When CuAg5Sn2 (space group Pm, monoclinic) (ε = -1.5% along [001], all other strain components zero) is calculated with PET-OMat-S (machine-learned potential), the energy relative to the unstrained cell is 1.204 meV/atom and the uniaxial stress, positive in tension is -1.400 GPa.
When Sn4Ge2Se3Te3 (space group P2/m) (-1% biaxial strain in the (001) plane) is calculated with LDA, the energy relative to the unstrained cell is 1.442 meV/atom and the mean in-plane stress, positive in tension is -0.888 GPa.
We ran PET-OMat-S (machine-learned potential) on Ba6Ni5O15 (space group R32, rhombohedral) (-1% biaxial strain parallel to (10-10)) and found that its energy relative to the unstrained cell is 1.822 meV/atom and its mean in-plane stress, positive in tension is -2.030 GPa.
When Ba2TaO4 (space group I4/mmm, tetragonal) (+0.8% uniaxial strain parallel to [001]) is calculated with MACE-MPA-0 (machine-learned potential), the energy relative to the unstrained cell is 0.266 meV/atom and the uniaxial stress, positive in tension is 0.605 GPa.
When LaNa2BiS4 (space group P-1, triclinic) (-2% uniaxial strain parallel to [001]) is calculated with MACE-MPA-0 (machine-learned potential), the energy relative to the unstrained cell is 1.545 meV/atom and the uniaxial stress, positive in tension is -1.022 GPa.
When Hf3ZrO8 (space group I-42m, tetragonal) (-1% biaxial strain parallel to (001)) is calculated with PET-OMAD-S (machine-learned potential), the energy relative to the unstrained cell is 3.880 meV/atom and the mean in-plane stress, positive in tension is -5.798 GPa.
When Hf3InO (space group Cmcm, orthorhombic) (-1.5% biaxial strain parallel to (001)) is calculated with MACE-MPA-0 (machine-learned potential), the energy relative to the unstrained cell is 5.295 meV/atom and the mean in-plane stress, positive in tension is -3.270 GPa.
When TiSiGe (space group Fdd2) (+3% uniaxial strain along [100]) is calculated with r2SCAN (remark: doubtful), the energy relative to the unstrained cell is 9.228 meV/atom.
When UPdSb2 (space group P4/nmm) (+3% biaxial strain in the (001) plane, other dimensions held) is calculated with SevenNet-l3i5 (machine-learned potential), the energy relative to the unstrained cell is 23.04 meV/atom and the mean in-plane stress, positive in tension is 5.020 GPa.
When MoRh (space group P4/mmm) (-0.8% biaxial strain in the (001) plane) is calculated with PET-OMat-S (machine-learned potential), the energy relative to the unstrained cell is 2.750 meV/atom and the mean in-plane stress, positive in tension is -3.777 GPa.
When Mg2GeSiO6 (space group Cc, monoclinic) (ε = +2.4% along [001], all other strain components zero) is calculated with r2SCAN, the energy relative to the unstrained cell is 4.319 meV/atom and the uniaxial stress, positive in tension is 5.900 GPa.
We ran r2SCAN on Hg5SSeTe3 (space group R3m, rhombohedral) (-0.8% biaxial strain parallel to (0001)) and found that its energy relative to the unstrained cell is 1.001 meV/atom and its mean in-plane stress, positive in tension is -0.597 GPa.
When Hf2S3Te (space group C2/m, monoclinic) (ε = +2% along [010], all other strain components zero) is calculated with r2SCAN+D3(BJ), the energy relative to the unstrained cell is 3.618 meV/atom and the uniaxial stress, positive in tension is 2.486 GPa.
We ran CHGNet 0.3.0+D3(BJ) (machine-learned potential) on AgGaP2Se6 (space group P-31c) (+0.5% biaxial strain in the (0001) plane) and found that its energy relative to the unstrained cell is 0.223 meV/atom and its mean in-plane stress, positive in tension is 0.265 GPa.
When AlB2-type CrB2 (space group P6/mmm) (+2% biaxial strain in the (0001) plane, other dimensions held) is calculated with HSEsol (remark: doubtful), the energy relative to the unstrained cell is 14.54 meV/atom and the mean in-plane stress, positive in tension is 14.07 GPa.
When Rh2RuAl4 (space group R3m, rhombohedral) (-1% biaxial strain parallel to (0001)) is calculated with HISS, the energy relative to the unstrained cell is 2.965 meV/atom and the mean in-plane stress, positive in tension is -3.433 GPa.
When Ni3Co (space group P6_3/mmc, hexagonal) (+1.2% biaxial strain parallel to (0001)) is calculated with EAM (force field), the energy relative to the unstrained cell is 3.662 meV/atom and the mean in-plane stress, positive in tension is 4.237 GPa.
When Fe3Si (space group Fm-3m) (-3% uniaxial strain along [111]) is calculated with PBEsol (remark: doubtful), the energy relative to the unstrained cell is 13.39 meV/atom.
We ran rVV10 on C17H15NO4 (space group P1, triclinic) (+2% biaxial (001) strain at constant perpendicular cell length) and found that its energy relative to the unstrained cell is 0.601 meV/atom and its mean in-plane stress, positive in tension is 0.547 GPa.
We ran PBEsol on In7P5As2 (space group I-4m2) (+3% biaxial strain in the (100) plane) and found that its energy relative to the unstrained cell is 17.32 meV/atom and its mean in-plane stress, positive in tension is 3.445 GPa.
When DyAgCu4 (space group F-43m, cubic) (-1% biaxial strain parallel to (111)) is calculated with PET-OMat-S (machine-learned potential), the energy relative to the unstrained cell is 1.375 meV/atom and the mean in-plane stress, positive in tension is -1.483 GPa.
When In3Al2P5 (space group R3m, rhombohedral) (-3% biaxial (11-20) strain at constant perpendicular cell length) is calculated with GFN1-xTB (tight binding), the energy relative to the unstrained cell is 23.73 meV/atom and the mean in-plane stress, positive in tension is -5.505 GPa.
We ran PBEsol on In3GaAs4 (space group Amm2, orthorhombic) (+4.5% biaxial strain parallel to (001)) and found that its energy relative to the unstrained cell is 31.19 meV/atom and its mean in-plane stress, positive in tension is 3.793 GPa.
We ran LDA on CdI2-type HfSe2 (+4.5% uniaxial strain parallel to [1-100]) and found that its energy relative to the unstrained cell is 17.05 meV/atom and its uniaxial stress, positive in tension is 5.216 GPa.
When Cs2TlCl5 (space group I4mm, tetragonal) (-0.75% uniaxial strain parallel to [110]) is calculated with PET-OMat-S (machine-learned potential), the energy relative to the unstrained cell is 0.044 meV/atom and the uniaxial stress, positive in tension is -0.046 GPa.
We ran PET-MAD-S 1.6 (machine-learned potential) on Sr5Ag (space group P4/mmm, tetragonal) (+1% biaxial strain parallel to (100)) and found that its energy relative to the unstrained cell is 1.197 meV/atom and its mean in-plane stress, positive in tension is 0.391 GPa.
We ran MACE-MPA-0 (machine-learned potential) on Y6IrO12 (space group R-3, rhombohedral) (ε = +4.5% along [0001], all other strain components zero) and found that its energy relative to the unstrained cell is 17.92 meV/atom and its uniaxial stress, positive in tension is 8.376 GPa.
We ran LDA on a nanosheet of SnSeTe (+2% equibiaxial in-plane strain) and found that its energy relative to the unstrained cell is 3.790 meV/atom and its mean in-plane stress, positive in tension is 1.827 N/m.
When Bi4SSeTe4 (space group R3m, rhombohedral) (-1% uniaxial strain parallel to [11-20]) is calculated with GFN1-xTB (tight binding), the energy relative to the unstrained cell is 0.060 meV/atom and the uniaxial stress, positive in tension is -0.234 GPa.
When ScZr2Au3Al3 (space group Amm2) (+1% biaxial strain in the (001) plane) is calculated with MACE-MPA-0 (machine-learned potential), the energy relative to the unstrained cell is 1.929 meV/atom and the mean in-plane stress, positive in tension is 1.639 GPa.
When KNaSr2Cl6 (space group R3, rhombohedral) (+0.75% uniaxial strain parallel to [11-20]) is calculated with PBEsol, the energy relative to the unstrained cell is 0.071 meV/atom and the uniaxial stress, positive in tension is 0.145 GPa.
When InBPSb (space group P3m1, trigonal) (-1.2% uniaxial strain parallel to [1-100]) is calculated with MACE-MPA-0 (machine-learned potential), the energy relative to the unstrained cell is 0.789 meV/atom and the uniaxial stress, positive in tension is -0.950 GPa.